Task: estimate the r2SCAN result for Zr8Co2RhCu [C222].
Answer: orbital-resolved DOS at EF for Zr 4d (eV⁻¹ per Zr atom) 1.06, orbital-resolved DOS at EF for Co 3d (eV⁻¹ per Co atom) 0.71, orbital-resolved DOS at EF for Rh 4d (eV⁻¹ per Rh atom) 0.29 and orbital-resolved DOS at EF for Cu 3d (eV⁻¹ per Cu atom) 0.11

Task: estimate the r2SCAN+rVV10 result for AlInSe2 [Cm].
Answer: electron DOS mass mde 0.28 m₀, effective density of states in the conduction band at room temperature 3.7e+18 cm⁻³, energy offset of the second conduction band from the first 1.90 eV, hole effective mass 0.55 m₀, density of states effective mass of holes 1.3 m₀ and 300 K effective density of valence-band states NV 3.8e+19 cm⁻³